First-principles data

HSE06+D3 gives AlCs$_{2}$AsS [Pbam] a magnetization M of 0.0 μ_B/atom.